Q: What does r2SCAN+rVV10 give for interstitial H near the interface of amorphous HfO2 on monolayer WS2 (0.4 Å into the monolayer WS2 from interface 2, bonded to 1 O at charge +1, bonded to 1 Hf at charge -1) (remark: one site in one model; shallow levels aren't counted)?
A: The energetically favored charge state across the whole bandgap of monolayer (ML) WS₂ is 1 e.